Relaxed structures from a DFT study of interstitial N near the interface of SiO2 on Si(001) (model 2)

They can include metastable forms and reference structures, such as a clean host or a free molecule. Learned potentials proposed many of the starting structures, and made any amorphous part.

A periodic cell (H6NO84Si167, net moment 1 μB), relaxed in r2SCAN:
258
Lattice="12.1738 0 0 0 12.1738 0 0.0833 -0.0539 29.9199" pbc="T T T"
H 12.126 8.183 0.058
Si 9.074 6.954 0.21
Si 7.027 10.748 0.533
Si 4.106 5.246 0.669
O 7.854 7.936 0.662
Si 0.935 0.406 0.813
O 8.608 5.578 0.926
H 3.526 1.231 1.117
Si 10.061 3.01 1.086
O 3.854 6.796 1.058
Si 11.167 7.758 1.093
O 2.044 11.421 1.144
Si 4.911 1.759 1.219
Si 0.024 4.099 1.219
Si 10.909 11.642 1.255
Si 7.314 8.844 1.937
O 2.983 9.099 1.887
Si 6.146 0.052 2.209
Si 8.734 4.592 2.228
Si 1.133 2.334 2.293
Si 4.735 3.757 2.371
Si 3.537 7.649 2.414
Si 9.92 1.15 2.477
Si 12.054 6.069 2.465
Si 10.993 9.657 2.466
Si 2.512 10.564 2.456
Si 6.738 4.274 3.532
Si 5.586 8 3.503
Si 7.928 0.662 3.631
Si 9.029 9.19 3.619
Si 4.353 11.496 3.613
Si 2.954 3.004 3.679
Si 1.794 6.676 3.706
Si 10.271 5.46 3.82
Si 0.635 10.224 3.829
Si 11.645 1.813 3.87
Si 6.128 6.127 4.894
Si 3.676 1.163 4.974
Si 7.307 2.479 4.986
Si 9.636 7.352 5.043
Si 4.937 9.714 5.014
Si 8.489 10.995 5.015
Si 2.39 4.838 5.05
Si 0.045 12.109 5.128
Si 10.971 3.656 5.154
Si 1.22 8.431 5.169
Si 5.486 1.831 6.347
Si 4.29 5.48 6.306
Si 1.892 0.565 6.415
Si 9.11 3.035 6.422
Si 7.854 6.706 6.404
Si 11.498 7.889 6.432
Si 3.101 9.095 6.403
Si 6.702 10.361 6.403
Si 10.332 11.542 6.402
Si 0.615 4.272 6.484
Si 6.093 0.014 7.737
Si 4.881 3.66 7.714
Si 3.678 7.272 7.745
Si 9.735 1.196 7.761
Si 1.249 2.4 7.769
Si 8.5 4.874 7.761
Si 12.14 6.09 7.816
Si 7.278 8.534 7.768
Si 10.935 9.731 7.78
Si 2.48 10.923 7.772
Si 7.916 0.588 9.112
Si 11.582 1.78 9.115
Si 3.066 3.04 9.113
Si 6.689 4.249 9.122
Si 1.831 6.715 9.12
Si 5.463 7.919 9.131
Si 9.107 9.125 9.125
Si 0.618 10.336 9.113
Si 4.287 11.577 9.119
Si 10.317 5.463 9.153
Si 3.665 1.209 10.494
Si 7.284 2.393 10.47
Si 10.941 3.599 10.461
Si 2.44 4.875 10.456
Si 6.102 6.099 10.471
Si 9.724 7.32 10.488
Si 1.223 8.537 10.504
Si 4.865 9.761 10.485
Si 8.526 10.953 10.492
Si 12.194 12.139 10.51
Si 9.116 2.961 11.815
Si 0.598 4.247 11.787
Si 4.277 5.482 11.809
Si 6.689 10.376 11.834
Si 1.856 0.574 11.876
Si 5.478 1.798 11.874
Si 7.91 6.732 11.851
Si 11.542 7.942 11.851
Si 3.04 9.191 11.863
Si 10.364 11.514 11.873
Si 1.242 2.445 13.15
Si 8.5 4.825 13.092
Si 12.117 6.069 13.122
Si 3.696 7.337 13.127
Si 9.715 1.144 13.221
Si 4.894 3.665 13.185
Si 7.34 8.608 13.206
Si 10.977 9.727 13.319
Si 2.43 10.951 13.345
Si 6.034 12.13 13.263
Si 1.809 6.727 14.349
Si 11.597 1.808 14.476
Si 3.069 3.049 14.516
Si 6.741 4.268 14.528
Si 10.271 5.426 14.468
Si 5.514 7.966 14.507
Si 7.87 0.519 14.599
Si 9.119 9.183 14.685
Si 4.267 11.506 14.747
Si 0.598 10.355 14.76
Si 2.527 5.001 15.708
Si 7.404 2.445 15.85
Si 10.97 3.62 15.81
Si 6.348 6.206 15.807
Si 9.384 7.128 15.833
Si 1.192 8.341 15.925
Si 12.145 0.143 16.035
Si 3.669 1.285 15.963
Si 4.861 9.577 16.115
Si 8.482 10.987 16.162
O 7.863 6.666 16.421
Si 0.623 4.471 17.004
Si 4.225 6.035 17.035
Si 11.458 7.425 17.056
Si 5.57 1.991 17.196
Si 9.346 2.598 17.201
Si 10.098 0.257 17.277
Si 1.807 0.892 17.349
Si 3.217 8.225 17.285
Si 6.746 9.961 17.551
N 12.038 5.898 17.808
O 5.322 3.338 18.076
O 6.027 0.849 18.248
H 2.173 11.926 18.228
O 11.304 8.442 18.308
Si 1.48 2.961 18.539
O 9.1 3.373 18.646
Si 4.276 4.402 18.706
O 2.993 8.533 18.886
O 2.903 3.597 19.045
O 11.546 5.7 19.001
Si 6.019 11.615 19.031
O 8.881 7.809 19.302
Si 7.329 8.366 19.314
O 9.752 10.206 19.361
O 6.294 7.105 19.483
Si 10.242 8.68 19.49
Si 10.434 11.67 19.465
O 4.52 11.385 19.618
O 0.518 2.816 19.826
O 12.015 11.659 19.886
O 4.89 4.941 20.101
Si 8.9 3.24 20.252
O 7.053 11.729 20.278
O 7.858 2.035 20.531
Si 2.951 8.326 20.496
H 7.165 9.171 20.546
Si 5.409 6.37 20.648
O 9.63 0.175 20.698
O 2.299 0.035 20.788
O 10.319 2.912 20.947
O 1.475 7.852 20.947
O 11.027 8.579 20.881
O 8.255 4.535 20.987
O 4.113 7.292 20.977
Si 3.631 11.283 20.962
Si 8.085 0.523 21.054
Si 11.892 2.724 21.219
O 3.223 9.745 21.203
Si 0.727 12.089 21.189
Si 12.212 7.851 21.696
O 0.116 1.272 21.815
O 11.717 6.33 21.829
O 6.324 6.015 21.945
O 4.529 11.74 22.217
O 0.148 3.812 22.314
Si 7.357 4.81 22.32
O 0.673 10.945 22.3
H 7.883 0.393 22.498
O 6.599 3.438 22.771
Si 12.032 5.25 22.966
O 0.097 8.598 23.147
O 8.272 5.243 23.592
Si 12.226 10.167 23.553
O 1.181 5.761 23.72
Si 4.59 0.016 23.762
O 4.967 1.581 23.751
O 10.719 10.724 23.786
O 10.848 5.267 24.05
Si 6.122 2.64 24.101
O 3.137 11.913 24.423
Si 9.441 4.781 24.623
O 5.707 11.39 24.599
O 9.54 3.164 24.723
O 7.332 1.83 24.828
O 8.208 10.639 24.757
O 6.329 8.874 24.948
O 0.974 10.442 24.866
O 3.257 5.207 25.031
O 5.63 6.343 24.964
Si 9.731 11.084 25.017
O 5.506 3.731 25.113
O 9.675 0.527 25.226
Si 1.672 5.388 25.196
Si 6.727 10.392 25.332
Si 8.837 1.9 25.437
Si 4.764 5.092 25.515
Si 2.388 10.956 25.482
O 0.999 3.961 25.614
Si 6.064 7.599 25.884
O 3.333 9.698 25.868
O 9.216 5.446 26.086
O 1.29 6.609 26.197
O 10.302 10.167 26.22
O 2.922 2.424 26.597
O 7.398 7.248 26.727
O 0.459 1.544 26.814
Si 1.388 2.896 26.778
O 4.872 7.905 26.934
O 2.142 11.724 26.88
O 8.769 2.22 27.019
O 6.669 10.549 26.964
O 4.746 5.165 27.131
H 3.642 2.673 27.188
Si 8.293 6.025 27.281
Si 3.741 8.994 27.277
O 12.022 8.495 27.492
Si 1.099 7.427 27.584
Si 11.126 9.864 27.566
Si 0.903 0.216 27.667
O 7.321 4.818 27.779
O 2.433 8.296 27.92
O 11.997 11.204 27.851
O 5.446 2.922 28.088
O 1.134 3.686 28.15
Si 5.786 4.514 28.167
O 5.506 0.298 28.262
O 4.42 10.056 28.31
Si 5.835 10.87 28.345
O 9.287 0.145 28.492
Si 8.88 1.713 28.533
O 9.17 6.597 28.523
O 0.929 6.279 28.734
O 10.003 9.776 28.759
Si 5.869 1.674 29.044
O 1.277 0.731 29.162
O 7.463 1.811 29.302
Si 1.314 4.785 29.298
O 9.882 2.644 29.395
O 5.5 5.128 29.626
Si 9.394 11.086 29.579
O 2.888 4.713 29.745

A periodic cell (H6NO84Si167, charge +1), relaxed in r2SCAN:
258
Lattice="12.1738 0 0 0 12.1738 0 0.0833 -0.0539 29.9199" pbc="T T T"
H 12.127 8.183 0.063
Si 9.067 6.954 0.209
Si 7.019 10.748 0.531
Si 4.103 5.249 0.667
O 7.851 7.937 0.665
Si 0.929 0.406 0.811
O 8.601 5.58 0.931
H 3.519 1.232 1.125
Si 10.058 3.01 1.09
O 3.855 6.799 1.062
Si 11.162 7.758 1.092
O 2.037 11.422 1.147
Si 4.904 1.761 1.218
Si 0.021 4.099 1.217
Si 10.903 11.644 1.255
Si 7.308 8.846 1.935
O 2.977 9.099 1.894
Si 6.141 0.053 2.207
Si 8.728 4.591 2.23
Si 1.127 2.333 2.293
Si 4.73 3.759 2.371
Si 3.533 7.648 2.416
Si 9.915 1.149 2.48
Si 12.048 6.068 2.464
Si 10.986 9.656 2.465
Si 2.506 10.565 2.457
Si 6.732 4.272 3.533
Si 5.583 7.999 3.507
Si 7.922 0.66 3.632
Si 9.024 9.189 3.62
Si 4.349 11.496 3.613
Si 2.95 3.003 3.677
Si 1.788 6.673 3.706
Si 10.267 5.457 3.821
Si 0.626 10.222 3.83
Si 11.642 1.812 3.872
Si 6.123 6.124 4.896
Si 3.671 1.161 4.973
Si 7.301 2.476 4.987
Si 2.385 4.834 5.05
Si 9.63 7.35 5.043
Si 4.931 9.712 5.014
Si 8.482 10.994 5.016
Si 0.04 12.106 5.129
Si 10.966 3.653 5.156
Si 1.214 8.428 5.167
Si 5.481 1.827 6.348
Si 4.283 5.476 6.307
Si 1.888 0.561 6.415
Si 9.104 3.031 6.422
Si 7.848 6.702 6.405
Si 11.491 7.886 6.432
Si 3.095 9.092 6.401
Si 6.696 10.359 6.405
Si 10.326 11.539 6.403
Si 0.611 4.268 6.484
Si 6.085 0.009 7.741
Si 4.875 3.654 7.714
Si 3.672 7.268 7.742
Si 9.728 1.192 7.761
Si 1.243 2.395 7.768
Si 8.494 4.87 7.761
Si 12.135 6.087 7.815
Si 7.272 8.531 7.768
Si 10.93 9.728 7.779
Si 2.475 10.916 7.772
Si 7.912 0.579 9.113
Si 11.578 1.773 9.114
Si 3.061 3.033 9.113
Si 6.682 4.244 9.121
Si 1.825 6.713 9.118
Si 5.453 7.915 9.129
Si 9.1 9.122 9.125
Si 0.614 10.332 9.113
Si 4.28 11.57 9.122
Si 10.311 5.457 9.151
Si 2.436 4.869 10.449
Si 3.655 1.199 10.496
Si 7.276 2.386 10.466
Si 10.937 3.593 10.458
Si 6.093 6.096 10.466
Si 9.718 7.315 10.482
Si 1.219 8.533 10.502
Si 4.862 9.753 10.492
Si 8.522 10.947 10.498
Si 12.187 12.131 10.51
Si 9.113 2.948 11.808
Si 0.598 4.237 11.779
Si 4.269 5.473 11.808
Si 7.9 6.731 11.843
Si 11.533 7.941 11.843
Si 6.684 10.368 11.844
Si 1.847 0.562 11.879
Si 5.474 1.783 11.871
Si 3.03 9.187 11.869
Si 10.361 11.508 11.877
Si 1.239 2.436 13.147
Si 8.477 4.816 13.068
Si 12.116 6.064 13.101
Si 3.702 7.331 13.128
Si 9.708 1.139 13.225
Si 4.892 3.656 13.176
Si 7.34 8.595 13.217
Si 10.971 9.717 13.321
Si 6.029 12.123 13.271
Si 2.425 10.94 13.358
Si 1.795 6.727 14.344
Si 10.264 5.414 14.424
Si 11.596 1.804 14.476
Si 3.076 3.016 14.512
Si 6.734 4.256 14.523
Si 5.509 7.96 14.519
Si 7.868 0.51 14.605
Si 9.118 9.184 14.701
Si 0.579 10.354 14.769
Si 4.263 11.495 14.758
Si 2.575 5 15.659
Si 7.4 2.441 15.848
Si 10.929 3.628 15.784
Si 6.341 6.188 15.806
Si 9.365 7.091 15.791
Si 1.205 8.336 15.931
Si 12.133 0.142 16.045
Si 3.668 1.268 15.985
Si 4.86 9.57 16.127
Si 8.474 10.985 16.18
O 7.868 6.635 16.413
Si 0.644 4.403 16.925
Si 4.218 6.02 17.048
Si 11.441 7.382 17.041
Si 5.578 1.981 17.207
Si 9.336 2.603 17.212
Si 10.088 0.268 17.288
Si 3.22 8.216 17.31
Si 1.8 0.861 17.364
Si 6.744 9.946 17.565
N 0.073 5.899 17.782
O 5.331 3.326 18.091
O 6.067 0.837 18.24
H 2.167 11.887 18.23
O 11.272 8.346 18.32
Si 1.48 2.938 18.534
O 9.115 3.393 18.653
Si 4.272 4.378 18.718
O 2.989 8.53 18.902
O 2.905 3.555 19.035
O 0.415 6.02 18.992
Si 6.029 11.61 19.038
O 8.872 7.807 19.34
Si 7.312 8.353 19.337
O 9.771 10.207 19.306
O 6.284 7.086 19.485
Si 10.232 8.684 19.503
Si 10.44 11.674 19.469
O 4.523 11.41 19.61
O 0.448 2.893 19.773
O 12.02 11.657 19.879
O 4.868 4.933 20.109
Si 8.886 3.23 20.259
O 7.063 11.706 20.284
O 7.859 2.01 20.504
Si 2.958 8.336 20.52
H 7.133 9.159 20.565
O 9.632 0.146 20.715
Si 5.398 6.359 20.659
O 2.304 0.029 20.776
O 11.035 8.608 20.879
O 10.303 2.904 20.958
O 8.239 4.524 20.986
O 4.109 7.287 20.986
O 1.486 7.9 20.997
Si 3.647 11.298 20.965
Si 8.086 0.509 21.062
Si 11.884 2.743 21.203
O 3.267 9.755 21.207
Si 0.736 12.088 21.183
Si 12.211 7.876 21.713
O 0.146 1.297 21.771
O 11.712 6.35 21.813
O 6.315 6.003 21.949
O 4.539 11.773 22.213
O 0.146 3.836 22.287
Si 7.346 4.799 22.33
O 0.665 10.958 22.305
H 7.877 0.402 22.506
O 6.595 3.424 22.769
Si 12.025 5.267 22.956
O 0.068 8.615 23.164
O 8.263 5.239 23.593
Si 12.213 10.187 23.565
O 1.169 5.776 23.715
Si 4.585 0.026 23.769
O 4.952 1.593 23.772
O 10.71 10.753 23.786
O 10.834 5.272 24.029
Si 6.114 2.645 24.113
O 3.128 11.91 24.413
Si 9.436 4.784 24.625
O 5.702 11.398 24.599
O 9.538 3.169 24.727
O 7.327 1.836 24.836
O 8.201 10.651 24.758
O 6.324 8.883 24.947
O 0.963 10.457 24.873
O 3.248 5.212 25.023
O 5.618 6.356 24.963
Si 9.723 11.095 25.025
O 5.508 3.749 25.112
O 9.669 0.536 25.241
Si 1.663 5.397 25.192
Si 6.721 10.399 25.334
Si 8.831 1.909 25.447
Si 4.754 5.104 25.514
Si 2.383 10.963 25.485
O 0.986 3.97 25.607
Si 6.058 7.608 25.884
O 3.323 9.703 25.872
O 9.216 5.455 26.084
O 1.283 6.615 26.195
O 10.299 10.169 26.218
O 2.917 2.437 26.573
O 7.395 7.255 26.721
O 0.453 1.551 26.814
Si 1.383 2.903 26.768
O 4.87 7.915 26.938
O 2.141 11.738 26.88
O 8.762 2.234 27.027
O 6.662 10.554 26.966
O 4.734 5.173 27.131
H 3.631 2.663 27.178
Si 8.287 6.03 27.277
Si 3.734 8.998 27.28
O 12.018 8.5 27.494
Si 1.094 7.431 27.584
Si 11.123 9.869 27.565
Si 0.897 0.224 27.665
O 7.311 4.824 27.771
O 11.993 11.209 27.848
O 2.428 8.297 27.923
O 5.438 2.927 28.085
O 1.14 3.69 28.145
Si 5.777 4.519 28.162
O 5.5 0.303 28.264
O 4.411 10.063 28.313
Si 5.825 10.876 28.344
O 9.277 0.149 28.494
Si 8.871 1.719 28.538
O 9.161 6.597 28.524
O 0.922 6.281 28.733
O 9.999 9.78 28.758
Si 5.862 1.68 29.042
O 1.27 0.735 29.163
O 7.456 1.817 29.309
Si 1.311 4.789 29.293
O 9.877 2.643 29.402
O 5.496 5.129 29.624
Si 9.387 11.088 29.577
O 2.881 4.718 29.752

A periodic cell (H6NO84Si167, charge +1), relaxed in r2SCAN:
258
Lattice="12.1738 0 0 0 12.1738 0 0.0833 -0.0539 29.9199" pbc="T T T"
H 12.132 8.197 0.067
Si 9.065 6.949 0.195
Si 7.024 10.75 0.549
Si 4.105 5.255 0.675
O 7.852 7.932 0.668
Si 0.931 0.413 0.829
O 8.611 5.573 0.92
H 3.522 1.24 1.139
Si 10.056 3.013 1.109
O 3.87 6.807 1.067
Si 11.161 7.761 1.086
Si 4.91 1.766 1.229
Si 0.018 4.098 1.235
O 2.043 11.43 1.154
Si 10.906 11.648 1.27
Si 7.317 8.844 1.942
O 2.988 9.109 1.896
Si 6.145 0.058 2.221
Si 8.731 4.604 2.236
Si 1.131 2.339 2.31
Si 4.736 3.767 2.377
Si 3.541 7.658 2.421
Si 9.917 1.153 2.494
Si 12.052 6.078 2.466
Si 10.992 9.657 2.47
Si 2.512 10.572 2.464
Si 6.737 4.29 3.538
Si 5.586 8.011 3.515
Si 7.924 0.671 3.643
Si 9.03 9.197 3.626
Si 4.351 11.507 3.624
Si 2.955 3.015 3.687
Si 1.792 6.686 3.709
Si 10.27 5.475 3.825
Si 0.633 10.228 3.836
Si 11.642 1.82 3.885
Si 6.129 6.14 4.906
Si 3.675 1.175 4.983
Si 7.308 2.494 4.991
Si 4.935 9.724 5.026
Si 8.487 11.004 5.024
Si 2.39 4.85 5.056
Si 9.638 7.364 5.052
Si 0.044 12.114 5.136
Si 10.968 3.669 5.159
Si 1.222 8.438 5.179
Si 5.488 1.849 6.349
Si 4.289 5.495 6.314
Si 1.889 0.575 6.422
Si 9.109 3.051 6.429
Si 7.858 6.72 6.414
Si 11.498 7.902 6.443
Si 3.101 9.106 6.418
Si 6.7 10.371 6.412
Si 10.329 11.553 6.411
Si 0.613 4.283 6.487
Si 6.096 0.034 7.734
Si 4.881 3.675 7.72
Si 9.74 1.213 7.766
Si 1.247 2.413 7.773
Si 8.499 4.888 7.771
Si 12.139 6.099 7.821
Si 3.686 7.283 7.759
Si 7.283 8.548 7.78
Si 10.93 9.745 7.791
Si 2.47 10.935 7.784
Si 7.921 0.6 9.109
Si 11.585 1.801 9.127
Si 3.064 3.057 9.115
Si 6.686 4.265 9.131
Si 1.829 6.73 9.12
Si 5.477 7.926 9.148
Si 9.108 9.14 9.146
Si 0.603 10.36 9.131
Si 4.287 11.604 9.108
Si 10.318 5.472 9.163
Si 12.181 -0.006 10.538
Si 3.656 1.225 10.493
Si 7.286 2.401 10.462
Si 10.947 3.616 10.481
Si 2.442 4.893 10.456
Si 6.115 6.105 10.503
Si 9.724 7.324 10.5
Si 1.208 8.548 10.499
Si 4.878 9.795 10.464
Si 8.537 10.979 10.506
Si 9.115 2.949 11.813
Si 0.61 4.282 11.802
Si 4.265 5.509 11.821
Si 3.037 9.24 11.808
Si 6.695 10.395 11.829
Si 1.851 0.608 11.894
Si 5.479 1.805 11.856
Si 7.941 6.709 11.891
Si 11.535 7.949 11.865
Si 10.354 11.551 11.92
Si 8.553 4.777 13.134
Si 3.683 7.416 13.084
Si 1.23 2.484 13.171
Si 4.901 3.669 13.163
Si 12.125 6.089 13.157
Si 7.353 8.621 13.188
Si 9.677 1.18 13.286
Si 10.969 9.735 13.325
Si 2.421 10.958 13.328
Si 6.03 12.147 13.26
Si 1.802 6.873 14.348
Si 11.584 1.861 14.514
Si 3.083 3.065 14.511
Si 6.738 4.254 14.523
Si 10.348 5.336 14.536
Si 5.507 8.003 14.465
Si 7.803 0.553 14.671
Si 9.113 9.193 14.679
Si 4.26 11.493 14.719
Si 0.592 10.38 14.756
Si 2.764 5.158 15.538
Si 6.375 6.233 15.724
Si 9.349 7.084 15.721
Si 3.624 1.248 15.927
Si 12.097 0.138 16.004
Si 7.266 2.476 15.959
Si 10.991 3.544 16.038
Si 1.279 8.477 16.034
Si 4.926 9.604 16.113
Si 8.462 10.973 16.171
O 7.863 6.678 16.354
Si 4.352 6.168 16.936
O 10.45 7.141 16.928
Si 9.248 2.532 17.248
N 0.141 3.798 17.202
Si 1.181 5.18 17.194
Si 10.066 0.229 17.263
Si 1.769 0.851 17.308
Si 5.388 1.965 17.283
Si 3.304 8.312 17.318
Si 12.007 7.225 17.406
Si 6.779 9.932 17.589
O 4.699 3.148 18.203
O 5.999 0.87 18.317
Si 1.089 2.871 18.317
H 2.138 11.992 18.3
O 2.242 4.238 18.463
Si 3.987 4.556 18.529
O 9.065 3.262 18.722
O 10.446 9.919 18.841
O 3.014 8.526 18.929
O 11.709 7.597 18.96
Si 5.983 11.589 19.037
Si 10.603 11.469 19.321
O 8.971 7.851 19.436
Si 7.377 8.292 19.386
O 6.344 6.999 19.503
Si 10.472 8.478 19.571
O 4.476 11.375 19.602
O 0.481 2.818 19.791
O 12.115 11.742 19.872
O 4.509 5.032 19.981
Si 8.898 3.049 20.318
O 6.977 11.583 20.313
O 8.002 1.745 20.591
Si 5.323 6.315 20.604
Si 2.97 8.368 20.554
H 7.13 9.073 20.616
O 9.599 11.788 20.556
O 2.342 0.072 20.855
O 10.336 2.776 20.986
O 8.204 4.332 21.014
O 4.161 7.363 21.019
O 1.501 7.913 21.043
Si 3.664 11.31 20.999
Si 8.168 0.204 21.05
O 11.011 8.732 21.071
Si 11.914 2.707 21.235
Si 0.772 12.1 21.229
O 3.24 9.784 21.253
O 11.718 6.399 21.816
Si 12.233 7.929 21.796
O 0.196 1.298 21.859
O 6.192 5.779 21.858
O 0.157 3.881 22.231
O 4.593 11.768 22.227
Si 7.278 4.656 22.316
O 0.652 10.942 22.318
H 8.067 0.053 22.501
O 6.563 3.276 22.777
Si 11.988 5.285 22.942
O 0.141 8.617 23.266
O 8.163 5.182 23.571
Si 12.212 10.202 23.608
O 1.104 5.783 23.75
Si 4.579 -0.013 23.795
O 10.697 10.742 23.8
O 4.889 1.561 23.859
O 10.745 5.241 23.948
Si 6.078 2.587 24.165
O 3.115 11.845 24.398
Si 9.364 4.756 24.59
O 5.699 11.377 24.633
O 9.478 3.142 24.7
O 8.195 10.616 24.788
O 7.284 1.787 24.903
O 0.927 10.51 24.927
O 3.212 5.182 25.008
O 5.563 6.357 24.96
O 6.297 8.869 24.962
Si 9.713 11.078 25.044
O 5.504 3.755 25.104
Si 1.632 5.39 25.211
O 9.648 0.519 25.251
Si 6.715 10.374 25.365
Si 8.807 1.887 25.466
Si 4.717 5.091 25.511
Si 2.37 10.961 25.521
O 0.937 3.972 25.625
Si 6.022 7.593 25.894
O 3.282 9.685 25.914
O 9.172 5.44 26.047
O 1.29 6.612 26.22
O 10.303 10.164 26.237
O 2.905 2.479 26.528
O 7.364 7.233 26.717
O 0.441 1.549 26.831
Si 1.365 2.904 26.776
O 2.163 11.771 26.901
O 8.789 2.241 27.038
O 4.847 7.902 26.96
O 6.658 10.528 26.995
O 4.705 5.158 27.127
H 3.602 2.597 27.181
Si 8.262 6.01 27.265
Si 3.717 8.985 27.319
O 12.013 8.491 27.507
Si 1.086 7.421 27.612
Si 11.127 9.865 27.584
Si 0.901 0.227 27.685
O 7.288 4.802 27.755
O 12.013 11.197 27.86
O 2.417 8.282 27.972
O 5.417 2.911 28.084
O 1.152 3.678 28.163
Si 5.754 4.504 28.154
O 5.495 0.29 28.276
O 4.405 10.052 28.34
Si 5.821 10.863 28.372
O 9.283 0.153 28.506
O 9.142 6.581 28.508
Si 8.876 1.722 28.55
O 0.896 6.265 28.749
O 10.004 9.785 28.775
Si 5.856 1.673 29.048
O 1.268 0.745 29.179
O 7.45 1.819 29.3
Si 1.304 4.779 29.313
O 9.873 2.65 29.42
O 5.485 5.124 29.614
Si 9.39 11.094 29.593
O 2.874 4.728 29.771
